[detailed balance with unit sticking on r2SCAN+rVV10//rev-vdW-DF2] WO2I2 adsorbed on W(110) (remark: the same calculation in rev-vdW-DF2 missed its lab check on binding energies; some starts fell apart, so it may be short-lived): log10 of the desorption rate constant in s⁻¹ (200 °C) = -45.0, log10 of the desorption rate constant in s⁻¹ (300 °C) = -34.0, log10 of the desorption rate constant in s⁻¹ (400 °C) = -26.2
[ωB97M-V without VV10//ωB97X-D3(BJ)] gaseous Pt(CO)2, name: dicarbonylplatinum: dipole moment = 0.12 D